{"formula": "O6RuSr2Ti", "sg": "I4/m", "case": "5 GPa", "xc": "SevenNet-l3i5 (machine-learned potential)", "remark": "without LO-TO splitting", "top optical phonon [cm⁻¹]": 780}
{"formula": "Co4Ge3SiV4", "sg": "P-43m", "xc": "HSE06", "calculated smallest direct gap [eV]": 1.949}
{"formula": "CuAu-ordered Ga0.5Al0.5N", "xc": "DD-r²SCANH", "calculated smallest direct gap [eV]": 4.781}
{"formula": "C2Sc3Y", "sg": "R-3m", "xc": "PBEsol", "transverse speed of sound in a polycrystal [km/s]": 3.156, "elastic Debye temperature [K]": 395.9}
{"formula": "NaTaF6", "sg": "Fm-3m", "xc": "MS2", "remark": "doubtful", "hole mass (harmonic mean over directions) [m_e]": 5.859}
{"formula": "Cl6CsInK2", "sg": "R3", "xc": "SG4", "mean electron mass [electron masses]": 0.84}
{"formula": "Li2ZnThTe4", "sg": "P2/m", "xc": "SCAN+rVV10", "energy of formation [eV per atom]": -0.91}
{"formula": "Al2In2SSe3", "sg": "Cm", "xc": "rVV10", "bulk modulus [GPa]": 29}
{"formula": "CoHfMnRh", "sg": "F-43m", "xc": "PBEsol+DMFT", "largest lasting moment of a d shell in the paramagnet [μB]": 3.840, "largest instantaneous moment of a d shell [μB]": 3.951}
{"formula": "Ga2Mn6Si3Sn", "sg": "Cmmm", "xc": "LDA", "density of states within about 0.4 eV of the Fermi level [states/eV per atom]": 0.957, "spin polarisation near the Fermi level [%]": -39.20, "largest spin moment on one atom [μB]": 1.626}
{"formula": "Al2Ba2GeSiZn4", "sg": "Amm2", "xc": "LDA", "volume [Å³ per atom]": 20.2}
{"formula": "GaGeMn", "sg": "P4/nmm", "case": "-1.6% [100] uniaxial strain", "expt.": "unstrained GaGeMn (Cu2Sb type, P4/nmm): ordered moment = 1.66 μB (for Mn, M(I) site)", "xc": "r2SCAN", "density of states within about 0.2 eV of the Fermi level [states/eV per atom]": 0.500, "spin polarisation near the Fermi level [%]": -18.54, "largest spin moment on one atom [μB]": 3.240, "energy relative to the unstrained cell [meV/atom]": 0.864, "uniaxial stress, positive in tension [GPa]": -1.272}
{"formula": "BiCdCs", "sg": "P4/nmm", "case": "+3.6% shear, axes [100] and [001]", "xc": "r2SCAN", "density of states within about 0.2 eV of the Fermi level [states/eV per atom]": 0.095, "energy relative to the unstrained cell [meV/atom]": 0.715, "shear stress [GPa]": 0.169}
{"formula": "CdCu2GeSe3Te", "sg": "Cm", "xc": "r2SCAN", "lattice constant a [Å]": 8.328, "lattice constant b [Å]": 8.298, "lattice constant c [Å]": 6.977, "density [g/cm³]": 5.751, "mean distance to the nearest neighbour [Å]": 2.464, "β of the conventional cell [°]": 125.9}
{"formula": "SrRuIrO6", "sg": "P312", "xc": "optB88-vdW", "energy of formation [eV per atom]": -1.69}
{"formula": "AgCuGa2S2Te2", "sg": "C2", "xc": "PET-OMAD-S+D3(BJ) (machine-learned potential)", "remark": "without LO-TO splitting", "top optical phonon [cm⁻¹]": 325}
{"formula": "Cu2RbS4V", "sg": "Ama2", "case": "+6.75% shear, axes [100] and [010]", "xc": "r2SCAN", "lowest optical phonon at the zone centre (negative if imaginary) [cm⁻¹]": 49.77}
{"formula": "AlF5Mn", "sg": "Immm", "case": "+1.6% (100) biaxial strain", "xc": "PBEsol", "net moment [μB per atom]": 0.71}
{"formula": "AlFeMn2", "sg": "P4/mmm", "xc": "PBEsol", "longitudinal speed of sound in a polycrystal [km/s]": 6.815, "transverse speed of sound in a polycrystal [km/s]": 3.792, "elastic Debye temperature [K]": 556.0}
{"formula": "Rb2Cd2F4BrCl", "sg": "I4mm", "xc": "r²SCAN+D4", "remark": "doubtful", "hole mass (harmonic mean over directions) [m_e]": 3.203}
{"formula": "ordered ZnS0.2Te0.8", "sg": "R3m", "case": "+1.12% shear, axes [11-20] and [0001]", "xc": "HSE06", "calculated smallest direct gap [eV]": 1.468, "energy relative to the unstrained cell [meV/atom]": 0.237, "shear stress [GPa]": 0.249}
{"formula": "Bi4Cl4OS3", "sg": "P3m1", "xc": "PBEsol", "remark": "doubtful", "mean electron mass [electron masses]": 0.76}
{"formula": "ordered Mg0.5Zn0.5S", "sg": "R3m", "xc": "WC", "remark": "doubtful: it includes the strain energy of another functional's geometry", "energy of formation [eV per atom]": -1.12}
{"formula": "V2W", "sg": "Fd-3m", "case": "in the TaV2 lattice", "xc": "PBEsol+DMFT", "calculated band gap [eV]": 0.00}